Calculated properties

LAK on r²SCAN geometries gives an In atom (bonded to 6 O at 2.03 to 2.62 Å) in amorphous In-Ga-Zn oxide (In:Ga:Zn = 3:2:1) (defect-free, quenched sample 6) (remark: such values missed their lab check, which had only other elements; a learned potential made the glass; the sign means little, as η is near 1) a C_Q(¹¹⁵In) of -286 MHz.
LAK on r²SCAN geometries gives an In atom (bonded to 4 O; to 5 O without the defect; 3.58 Å from the defect) at interstitial H (charge -1; as H on metal; nearest metals In at 1.9 Å, In at 2.0 Å, Zn at 2.7 Å, In at 2.9 Å and In at 3.5 Å) in amorphous In-Zn oxide (In:Zn = 5:1) (remark: such values missed their lab check, which had only other elements; a learned potential made the glass; usually not the lowest form at this charge; includes a lasting rearrangement of the glass) a C_Q(¹¹⁵In) of 174 MHz.
r2SCAN meta-GGA predicts that an In atom (bonded to 6 O; 3.62 Å from the defect) at interstitial H (charge -1; as a hydroxyl; nearest metals In at 2.6 Å, In at 2.7 Å, In at 2.7 Å, In at 2.7 Å and In at 2.9 Å) in am-In₂O₃ (remark: such values missed their lab check, which had only other elements; a learned potential made the glass; it may ionize in a larger cell; metals trap two of the electrons, and in HSE06 such forms are almost never as stable as charge +1) has a C_Q(¹¹⁵In) of -318 MHz and an electric-field-gradient (EFG) asymmetry η of 0.74.
r2SCAN meta-GGA predicts that an In atom (bonded to 6 O; 3.88 Å from the defect) at an O vacancy with two H 3.6 and 3.9 Å away (charge +2; as one H on metal and a hydroxyl; the missing O was bonded to 1 In and 3 Zn; the metals nearest to the vacant site are Zn at 1.7 Å, Zn at 2.2 Å, Zn at 2.2 Å, In at 2.5 Å and Zn at 3.0 Å) in amorphous In-Ga-Zn-O (In:Ga:Zn = 2:1:3) (remark: such values missed their lab check, which had only other elements; a learned potential made the glass) has a C_Q(¹¹⁵In) of 294 MHz and an electric-field-gradient (EFG) asymmetry η of 0.67.
HSE06 on r²SCAN geometries gives an In atom (bonded to 5 O; 3.38 Å from the defect) at interstitial H (charge +1; as a hydroxyl; nearest metals Ga at 2.4 Å, Zn at 2.5 Å, Ga at 3.2 Å, Ga at 3.3 Å and In at 3.4 Å) in a-InGaZnO₄ obtained at a quenching rate of 270 K ps⁻¹ (remark: such values missed their lab check, which had only other elements; a learned potential made the glass) a C_Q(¹¹⁵In) of -104 MHz.
r2SCAN meta-GGA predicts that an In atom (neighbours O at 2.14, 2.14, 2.15, 2.17, 2.21 and 2.44 Å; nearest metal Ga at 3.18 Å; 2.62 Å from the defect) at interstitial H (charge +1; as a hydroxyl; nearest metals In at 2.5 Å, In at 2.6 Å, In at 2.8 Å, Ga at 2.8 Å and In at 3.1 Å) in amorphous indium-gallium oxide (2:1 In:Ga) (remark: such values missed their lab check, which had only other elements; a learned potential made the glass) has a C_Q(¹¹⁵In) of 132 MHz and an electric-field-gradient (EFG) asymmetry η of 0.36.
HSE06 on r²SCAN geometries predicts that an In atom (bonded to 6 O; 3.50 Å from the defect) at an O vacancy holding one H (charge +1; as H on metal; the missing O was bonded to 3 In and 1 Ga; nearest metals Ga at 1.9 Å, In at 2.2 Å, In at 2.3 Å, In at 2.7 Å and Zn at 3.0 Å) in amorphous In-Ga-Zn-O (In:Ga:Zn = 3:1:2) (remark: such values missed their lab check, which had only other elements; a learned potential made the glass) has a C_Q(¹¹⁵In) of 199 MHz.
HSE06 on r²SCAN geometries predicts that an In atom (bonded to 6 O; 3.72 Å from the defect) at interstitial H (charge -1; as H on metal; nearest metals In at 1.8 Å, In at 2.7 Å, Zn at 2.8 Å, Zn at 2.9 Å and Zn at 3.5 Å) in amorphous In-Ga-Zn oxide (In:Ga:Zn = 2:1:1) (remark: such values missed their lab check, which had only other elements; a learned potential made the glass; usually not the lowest form at this charge) has a C_Q(¹¹⁵In) of 115 MHz.
LAK on r²SCAN geometries gives an In atom (bonded to 6 O; 3.76 Å from the defect) at an O vacancy holding two H (charge +2; as one H on metal and a hydroxyl; the missing O was bonded to 4 In; nearest metals In at 2.2 Å, In at 2.2 Å, In at 2.2 Å, In at 2.7 Å and In at 3.8 Å) in amorphous indium-gallium oxide (3:1 In:Ga) (remark: such values missed their lab check, which had only other elements; a learned potential made the glass) a C_Q(¹¹⁵In) of -365 MHz.
HSE06 on r²SCAN geometries gives an In atom (bonded to 6 O; 3.84 Å from the defect) at an O vacancy holding one H (charge +1; as H on metal; the missing O was bonded to 3 In and 1 Zn; nearest metals In at 2.2 Å, In at 2.3 Å, Zn at 2.7 Å, In at 2.7 Å and Zn at 3.6 Å) in amorphous In-Ga-Zn-O (In:Ga:Zn = 10:1:1) (remark: such values missed their lab check, which had only other elements; a learned potential made the glass) a C_Q(¹¹⁵In) of -142 MHz.
r²SCAN with semicore states predicts that an In atom (bonded to 5 O at 2.07 to 2.20 Å) in amorphous In-Ga-Zn oxide (In:Ga:Zn = 1:1:2) (defect-free, quenched sample 8) (remark: such values missed their lab check, which had only other elements; a learned potential made the glass) has a C_Q(¹¹⁵In) of 259 MHz.
r2SCAN meta-GGA gives an In atom (bonded to 5 O; 3.36 Å from the defect) at interstitial H (charge -1; as a hydroxyl; nearest metals Ga at 2.4 Å, Ga at 2.4 Å, In at 3.0 Å, In at 3.0 Å and Zn at 3.3 Å) in amorphous In-Ga-Zn-O (In:Ga:Zn = 3:1:1) (remark: such values missed their lab check, which had only other elements; a learned potential made the glass; metals trap two of the electrons, and in HSE06 such forms are almost never as stable as charge +1; includes a lasting rearrangement of the glass) a C_Q(¹¹⁵In) of 122 MHz and an electric-field-gradient (EFG) asymmetry η of 0.88.
LAK on r²SCAN geometries predicts that an In atom (bonded to 5 O; 2.41 Å from the defect) at interstitial H (charge +1; as a hydroxyl; nearest metals In at 2.4 Å, Zn at 2.5 Å, In at 2.6 Å, In at 2.7 Å and In at 3.0 Å) in amorphous In-Ga-Zn-O (In:Ga:Zn = 5:1:6) (remark: such values missed their lab check, which had only other elements; a learned potential made the glass) has a C_Q(¹¹⁵In) of 48 MHz.
r2SCAN meta-GGA gives an In atom (bonded to 4 O; to 5 O without the defect; 3.50 Å from the defect) at interstitial H (charge +1; as a hydroxyl; nearest metals In at 2.5 Å, In at 2.5 Å, In at 2.6 Å, In at 2.7 Å and In at 3.5 Å) in amorphous indium-zinc oxide (1:2 In:Zn) (remark: such values missed their lab check, which had only other elements; a learned potential made the glass; includes a lasting rearrangement of the glass) a C_Q(¹¹⁵In) of -310 MHz and an electric-field-gradient (EFG) asymmetry η of 0.15.
HSE06 on r²SCAN geometries gives an In atom (neighbours O at 2.03, 2.08, 2.22 and 2.22 Å; H at 1.82 Å; nearest metal Ga at 2.92 Å; 1.82 Å from the defect) at an O vacancy holding one H (charge +1; as H on metal; the missing O was bonded to 3 In and 1 Ga; nearest metals In at 2.0 Å, In at 2.1 Å, Ga at 2.4 Å, In at 2.6 Å and In at 3.8 Å) in amorphous indium-gallium oxide (1:1 In:Ga) (remark: such values missed their lab check, which had only other elements; a learned potential made the glass) a C_Q(¹¹⁵In) of 215 MHz and an electric-field-gradient (EFG) asymmetry η of 0.56.
r²SCAN with semicore states predicts that an In atom (bonded to 6 O at 2.10 to 2.58 Å) in amorphous In-Ga-Zn-O (In:Ga:Zn = 2:1:2) (defect-free, quenched sample 6) (remark: such values missed their lab check, which had only other elements; a learned potential made the glass) has a C_Q(¹¹⁵In) of 175 MHz.